First-principles data

r²SCAN + SOC predicts that CrOBr (space group Pmmn) has a Cr orbital magnetic moment (spin quantization axis along b) of -0.010 Bohr magnetons.
r²SCAN + SOC predicts that CrGeTe3 (space group R-3) has a Cr orbital moment for magnetization along the c axis of 0.003 Bohr magnetons, a Te orbital moment for magnetization along the c axis of 0.006 Bohr magnetons and a m_orb(Te) for M ∥ a of 0.014 Bohr magnetons.
r²SCAN + SOC predicts that Sc2Co2Ga3 (space group C2/m) has an orbital moment of Sc with magnetisation in the [0.09 0 1] direction of -0.005 Bohr magnetons, an orbital moment of Co with magnetisation in the [0.09 0 1] direction of 0.029 Bohr magnetons, an orbital moment of Sc with magnetisation in the [1 0 0.40] direction of 0.002 Bohr magnetons and an orbital moment of Co with magnetisation in the [1 0 0.40] direction of 0.030 Bohr magnetons.
r²SCAN + SOC gives RbBaMoF6 (space group P-31c) a Mo orbital moment for magnetization along the c axis of -0.076 Bohr magnetons and a Mo orbital moment for magnetization along [1 −1 0] of -0.064 Bohr magnetons.
r²SCAN + SOC predicts that MnTeSe4 (space group P2/m) has an orbital moment of Mn with magnetisation in the [1 0 −0.38] direction of 0.039 Bohr magnetons.
r²SCAN + SOC predicts that VFeCo2 (space group P4/mmm) has a Fe orbital moment for magnetization along the c axis of 0.047 Bohr magnetons and a m_orb(Fe) for M ∥ a of 0.045 Bohr magnetons.
r²SCAN + SOC predicts that Fe5Rh6Cu (space group Cmmm) has a Cu orbital magnetic moment (spin quantization axis along b) of 0.003 Bohr magnetons and a m_orb(Cu) for M ∥ a of 0.002 Bohr magnetons.
r²SCAN + SOC predicts that TiMnB4 (space group P6/mmm) has a Mn orbital moment for magnetization along the c axis of 0.012 Bohr magnetons and a m_orb(Mn) for M ∥ a of 0.003 Bohr magnetons.
r²SCAN + SOC gives FeNi2Al4 (space group R-3m) an orbital moment of Fe with magnetisation in the [0.50 1 0.25] direction of 0.047 Bohr magnetons, an orbital moment of Ni with magnetisation in the [0.50 1 0.25] direction of 0.002 Bohr magnetons and a m_orb(Fe) for M ∥ a of 0.045 Bohr magnetons.
r²SCAN + SOC predicts that MnPt6In (space group Fm-3m) has a Mn orbital moment for magnetization along the c axis of 0.033 Bohr magnetons and a m_orb(Mn) for M ∥ a of 0.034 Bohr magnetons.
r²SCAN + SOC gives Y3Mn2Ni7 (space group R-3m) a Mn orbital moment for magnetization along the c axis of 0.005 Bohr magnetons and a m_orb(Mn) for M ∥ a of 0.018 Bohr magnetons.
r²SCAN + SOC gives ZrV (space group P4/nmm) a Zr orbital moment for magnetization along the c axis of -0.005 Bohr magnetons.